Computed values

| compound | space group | system | functional | mean-field Néel temperature T_N from energy mapping [K] | θCW (fit to energies of magnetic configurations) [K] | magnon band width W_mag (fit to spin configurations) [meV] | spin-wave velocity vsw from exchange constants fitted to different magnetic orders [km/s] |
|---|---|---|---|---|---|---|---|
| NaMnSb | P4/nmm | transition: Néel | r²SCAN+rVV10 fit to orders | 1095 | -1678 | 127 | 27.0 |
| ordered MnSe0.75S0.25 | No. 187 | transition: Néel | r²SCAN+rVV10 fit to orders | 712 | -1013 | 75 | 34.5 |